First-principles data

Compound  Symmetry  Case  Functional  E_vac − E_F [eV]
MgWRh2  P4/mmm  (110) surface, 4.0 Å film  r²SCAN  4.50